monoclinic Na2AgAsSeS3 (Cm); MACE-MPA-0 (machine-learned potential); GH: 9.12 GPa; isotropic Young's modulus in the Voigt–Reuss–Hill (VRH) scheme: 24.13 GPa; Poisson's ratio (Hill): 0.323; vL (polycrystal): 3.234 km s⁻¹; polycrystalline transverse sound velocity: 1.654 km s⁻¹; elastic-constant Debye temperature TD: 188.3 K
PbGeSi4N8 (I-4), +3% shear strain between [100] and [001]; r2SCAN; strain energy Es: 4.650 meV/atom; stress in shear: 4.619 GPa
MgLaPtIn3 (Pmma), -4.5% biaxial strain in the (001) plane; vdW-DF-C09; electronic density of states near the Fermi level (within about 0.4 eV): 0.359 states/eV per atom
trigonal SrTiV2O8 (P-3m1), ε_biax = +3.6% in the (11-20) plane; HSE06; volume: 15 Å³ per atom
orthorhombic BaLaAlO4 (Imma); HSE06; ΔHf: -2.9 eV per atom
monoclinic Sr2GaSiAs (P21/m); PET-OMat-S (machine-learned potential); minimum optical phonon frequency ω_min at the Γ point (imaginary modes negative): 48.79 cm^-1
cubic Fe8Co4SnGe3 (P-43m); HISS; computed band-gap energy: 0.0 eV
orthorhombic Sc2TaCo (Imm2), ε_biax = -1% in the (010) plane; PBEsol; electronic density of states near the Fermi level (within about 0.2 eV): 0.936 states/eV per atom; ⟨vF⟩: 2.484 10⁵ m/s; strain energy Es: 2.706 meV/atom; half-trace of the in-plane stress tensor (compression negative): -2.451 GPa
rhombohedral Ir4Sb4TeS3 (R3); MS-B86bl; volume: 19 Å³ per atom
tetragonal Sc2Ru4GaTl (P4/mmm); HSE06; electronic density of states near the Fermi level (within about 0.2 eV): 0.681 states/eV per atom
monoclinic Ti2Sn3S5Se5 (Cm), ε_biax = +3% in the (001) plane; r2SCAN+D3(BJ); lattice parameter a: 32.69 Å; b-axis length: 3.753 Å; cell length c: 5.882 Å; volumetric mass density: 4.634 g/cm^3; nearest-neighbor distance averaged over all atoms: 2.549 Å; smallest first-neighbour distance of titanium: 2.335 Å
Co2NiCu3Sn2 (Pm), +1% uniaxial strain along [001]; SOGGA11; net magnetic moment μ: 0.2 Bohr magnetons per atom